First-principles data

rhombohedral Al4Zr2C5 (R-3m, no. 166), Mo dopant on a Zr site, substitution level 1/6 | DFT (LDA) | density of states within about 0.4 eV of the Fermi level 0.195 states/eV per atom
hexagonal CaPt4Al6 (P-6m2, no. 187), In dopant on an Al site (5-fold site), substitution level 1/18 | optB88-vdW | density of states within about 0.4 eV of the Fermi level 0.360 states/eV per atom
(110)-oriented cubic NiCuTe surface (F-43m, no. 216), 6.1 Å thick | DFT (LDA) (remark: doubtful: it includes the strain energy of another functional's geometry) | surface energy 1.04 J/m2
(11-20)-oriented trigonal NiAgBi2 surface (P-3m1, no. 164), 12.9 Å thick | DFT-HSE06 | calculated band gap 0.00 eV
tetragonal Na2InGaSe4 (I-4, no. 82) | PBEsol+D3(BJ) (remark: doubtful: it includes the strain energy of another functional's geometry) | formation energy -0.74 eV/atom
Pb4SnSe5 (C2/m), (100) surface, 18.6 Å film | DFT-HSE06 | surface energy 0.32 J/m2
Te2Se, neutral Te monovacancy (3-fold site) in a sheet, cell size N_atoms = 48 | DFT-HSE06 (remark: doubtful: the cell may not be fully relaxed) | height between the outermost atoms 3.755 Å | mean outward shift of the defect site's first shell of neighbours -0.009 Å | largest shift of a host atom 0.494 Å
Ti2PtSi2 (P4/mbm) | HSE12s | density of states within about 0.4 eV of the Fermi level 0.409 states/eV per atom
trigonal Co2AlSi2 (P-3m1, no. 164), As dopant on an Al site, substitution level 1/6 | AM05 (remark: doubtful: it includes the strain energy of another functional's geometry) | substitution energy 1.13 eV
orthorhombic Ti3GeN (Cmcm, no. 63), neutral C interstitial, 30-atom cell, μi = μi(pure element) | r2SCAN+D3(BJ) | formation energy 1.71 eV
rhombohedral Rb2KCu3As2 (R-3m, no. 166) | DFT-HSE06 | calculated widest gap near the Fermi level 2.083 eV | calculated gap between filled and empty levels 2.083 eV
trigonal PdCuSn2 (P-3m1, no. 164) | DFT-r2SCAN | lattice constant a 4.096 Å | lattice constant c 5.321 Å | density 8.750 g/cm³ | mean distance to the nearest neighbour 2.677 Å | shortest distance between two atoms 2.661 Å